Calculated properties

| compound | theory | remark | result |
|---|---|---|---|
| (10-16)[1-210] symmetric tilt grain boundary in hcp Ti | GGA-PBEsol | the same calculation in r2SCAN missed its lab check | grain-boundary energy, γGB 0.800 J m-2 |
| Σ59 (553)[1-10] symmetric tilt grain boundary in rock-salt TiN | r²SCAN | not checked against measurements | grain-boundary energy γGB 2.478 J m-2; ΔV/A 0.52 Å |